First-principles data

## AlNaFr2H6 [Fm-3m]
r2SCAN shifted to the HSE06 gap results
onset of direct absorption at 10 per μm: 4.63 eV
direct absorption at 589 nm: 0.00 per μm
efficiency of an ideal solar cell 0.5 μm thick by direct absorption: 0.1 %

## cubic perovskite ZnAgF3
r2SCAN shifted to the HSE06 gap results
onset of direct absorption at 10 per μm: 6.15 eV
direct absorption at 589 nm: 0.00 per μm
efficiency of an ideal solar cell 0.5 μm thick by direct absorption: 0.0 %

## Ra6ThO8 [Fm-3m]
r2SCAN shifted to the HSE06 gap results
onset of direct absorption at 10 per μm: 4.58 eV
direct absorption at 589 nm: 0.00 per μm
efficiency of an ideal solar cell 0.5 μm thick by direct absorption: 0.3 %

## Cd3CaCs4F12 [Im-3m]
r2SCAN shifted to the HSE06 gap results
onset of direct absorption at 10 per μm: 7.64 eV
direct absorption at 589 nm: 0.00 per μm
efficiency of an ideal solar cell 0.5 μm thick by direct absorption: 0.0 %

## elpasolite Cs2NaYBr6 [Fm-3m]
r2SCAN+rVV10 shifted to the HSE06 gap results
onset of direct absorption at 10 per μm: 5.80 eV
direct absorption at 589 nm: 0.00 per μm
efficiency of an ideal solar cell 0.5 μm thick by direct absorption: 0.0 %

## TmHO [F-43m]
r2SCAN shifted to the HSE06 gap results
onset of direct absorption at 10 per μm: 5.66 eV
direct absorption at 589 nm: 0.00 per μm
efficiency of an ideal solar cell 0.5 μm thick by direct absorption: 0.0 %

## FrPdF3 [Pm-3m]
r2SCAN shifted to the HSE06 gap results
onset of direct absorption at 10 per μm: 4.06 eV
direct absorption at 589 nm: 0.00 per μm
efficiency of an ideal solar cell 0.5 μm thick by direct absorption: 0.0 %

## YLiRb2Br6 elpasolite [Fm-3m]
r2SCAN+rVV10 shifted to the HSE06 gap results
onset of direct absorption at 10 per μm: 5.67 eV
direct absorption at 589 nm: 0.00 per μm
efficiency of an ideal solar cell 0.5 μm thick by direct absorption: 0.0 %

## Ga2Ca3Si3O12 [Ia-3d]
r2SCAN shifted to the HSE06 gap results
onset of direct absorption at 10 per μm: 7.80 eV
direct absorption at 589 nm: 0.00 per μm
efficiency of an ideal solar cell 0.5 μm thick by direct absorption: 0.0 %

## CuBiSrS3 [Cmcm]
r2SCAN shifted to the HSE06 gap + SOC results
onset of direct absorption at 10 per μm: 2.23 eV
direct absorption at 589 nm: 5.3 per μm

## AuRbCs2F6 [Fm-3m]
r2SCAN shifted to the HSE06 gap results
onset of direct absorption at 10 per μm: 3.11 eV
direct absorption at 589 nm: 0.00 per μm
efficiency of an ideal solar cell 0.5 μm thick by direct absorption: 0.7 %

## BaK6I8 [Fm-3m]
r2SCAN+rVV10 shifted to the HSE06 gap results
onset of direct absorption at 10 per μm: 5.56 eV
direct absorption at 589 nm: 0.00 per μm
efficiency of an ideal solar cell 0.5 μm thick by direct absorption: 0.0 %

## cubic BaCl2 [Fm-3m]
r2SCAN+rVV10 shifted to the HSE06 gap results
onset of direct absorption at 10 per μm: 7.52 eV
direct absorption at 589 nm: 0.00 per μm
efficiency of an ideal solar cell 0.5 μm thick by direct absorption: 0.0 %

## Ba2TmNbO6 [Fm-3m]
r2SCAN shifted to the HSE06 gap results
onset of direct absorption at 10 per μm: 4.95 eV
direct absorption at 589 nm: 0.00 per μm
efficiency of an ideal solar cell 0.5 μm thick by direct absorption: 0.0 %

## Cu3(P2O7)2 [P-1]
r2SCAN shifted to the HSE06 gap results
onset of direct absorption at 10 per μm: 1.87 eV
efficiency of an ideal solar cell 0.5 μm thick by direct absorption: 24.6 %

## spinel Ni2GeO4
r2SCAN+U shifted to the HSE06 gap results
onset of direct absorption at 10 per μm: 5.23 eV
direct absorption at 589 nm: 0.00 per μm
efficiency of an ideal solar cell 0.5 μm thick by direct absorption: 0.0 %

## InSr2SbO6 [Fm-3m]
r2SCAN shifted to the HSE06 gap results
onset of direct absorption at 10 per μm: 5.38 eV
direct absorption at 589 nm: 0.00 per μm
efficiency of an ideal solar cell 0.5 μm thick by direct absorption: 0.0 %

## cubic CaRbF3
r2SCAN shifted to the HSE06 gap results
onset of direct absorption at 10 per μm: 9.71 eV
direct absorption at 589 nm: 0.00 per μm
efficiency of an ideal solar cell 0.5 μm thick by direct absorption: 0.0 %

## IrBaKH6 [F-43m]
r2SCAN shifted to the HSE06 gap results
onset of direct absorption at 10 per μm: 5.31 eV
direct absorption at 589 nm: 0.00 per μm
efficiency of an ideal solar cell 0.5 μm thick by direct absorption: 0.0 %

## Ga3In2Y3O12 garnet
r2SCAN shifted to the HSE06 gap results
onset of direct absorption at 10 per μm: 5.59 eV
direct absorption at 589 nm: 0.00 per μm
efficiency of an ideal solar cell 0.5 μm thick by direct absorption: 0.0 %

## TmLiFr2At6 [Fm-3m]
r2SCAN+rVV10 shifted to the HSE06 gap results
onset of direct absorption at 10 per μm: 3.77 eV
direct absorption at 589 nm: 0.00 per μm
efficiency of an ideal solar cell 0.5 μm thick by direct absorption: 1.0 %

## RuBaOF4 [Pbcm]
r2SCAN shifted to the HSE06 gap results
onset of direct absorption at 10 per μm: 2.06 eV
efficiency of an ideal solar cell 0.5 μm thick by direct absorption: 20.7 %

## Ir2Sr3O7 [P2/c]
r2SCAN shifted to the HSE06 gap results
onset of direct absorption at 10 per μm: 1.48 eV
direct absorption at 589 nm: 54 per μm
efficiency of an ideal solar cell 0.5 μm thick by direct absorption: 30.7 %

## ZnCs2GeCl6 [Fm-3m]
r2SCAN+rVV10 shifted to the HSE06 gap results
onset of direct absorption at 10 per μm: 3.60 eV
direct absorption at 589 nm: 0.00 per μm
efficiency of an ideal solar cell 0.5 μm thick by direct absorption: 0.7 %

## CrLuF6 [Fm-3m]
r2SCAN+U shifted to the HSE06 gap results
onset of direct absorption at 10 per μm: 7.02 eV
direct absorption at 589 nm: 0.00 per μm
efficiency of an ideal solar cell 0.5 μm thick by direct absorption: 0.0 %

## BiYSrBaO6 [F-43m]
r2SCAN shifted to the HSE06 gap results
onset of direct absorption at 10 per μm: 4.85 eV
direct absorption at 589 nm: 0.00 per μm
efficiency of an ideal solar cell 0.5 μm thick by direct absorption: 0.0 %

## Cs3N4H15 [I-43d]
r2SCAN shifted to the HSE06 gap results
onset of direct absorption at 10 per μm: 5.33 eV
direct absorption at 589 nm: 0.00 per μm
efficiency of an ideal solar cell 0.5 μm thick by direct absorption: 0.0 %

## RuMg2H6 [Fm-3m]
r2SCAN shifted to the HSE06 gap results
onset of direct absorption at 10 per μm: 5.88 eV
direct absorption at 589 nm: 0.00 per μm
efficiency of an ideal solar cell 0.5 μm thick by direct absorption: 0.0 %

## MnMoO4 [I-4]
r2SCAN+U+rVV10 shifted to the HSE06 gap results
onset of direct absorption at 10 per μm: 4.63 eV
direct absorption at 589 nm: 0.00 per μm
efficiency of an ideal solar cell 0.5 μm thick by direct absorption: 0.0 %

## VCs6Cl8 [Fm-3m]
r2SCAN+U+rVV10 shifted to the HSE06 gap results
onset of direct absorption at 10 per μm: 6.70 eV
direct absorption at 589 nm: 0.00 per μm
efficiency of an ideal solar cell 0.5 μm thick by direct absorption: 0.1 %

## CrK3F6 [Fm-3m]
r2SCAN+U shifted to the HSE06 gap results
onset of direct absorption at 10 per μm: 8.99 eV
direct absorption at 589 nm: 0.00 per μm
efficiency of an ideal solar cell 0.5 μm thick by direct absorption: 0.0 %

## LiF [Fm-3m]
r2SCAN shifted to the HSE06 gap results
onset of direct absorption at 10 per μm: 11.85 eV
direct absorption at 589 nm: 0.00 per μm
efficiency of an ideal solar cell 0.5 μm thick by direct absorption: 0.0 %